DFT results

Compound & System & Theory & d$_{av}$(W–O_ligand) [Å] & Mean W=O distance [Å] & Mean tungsten–oxygen distance for coordinated OH⁻ [Å] & W–water bond distance (avg.) [Å] & no. of H-bonds donated to outer H₂O & Number of hydrogen bonds donated to the solute by outer-shell water molecules \\
\hline
aqueous [WO(H$_3$SiO$_4$)(OH)$_2$(H$_2$O)$_2$] complex & octahedral, doublet, ligand bound by 1 O, protonated at O ×3; ligand, in any protonation state: silicate & B3LYP-D4/C-PCM with 12 explicit outer waters & 2.006 & 1.730 & 1.974 & 2.260 & 6 & 5 \\